formula & symmetry & theory & elastic constant C44 [GPa] & highest zone-centre vibration of the computed cell [cm⁻¹] & Poisson's ratio (Hill average) & longitudinal speed of sound in a polycrystal [km/s] & transverse speed of sound in a polycrystal [km/s] & elastic Debye temperature [K] \\
\hline
CsCa2O6I & R3 & PBEsol & 24.75 & 681.2 & 0.324 & 4.924 & 2.512 & 332.8 \\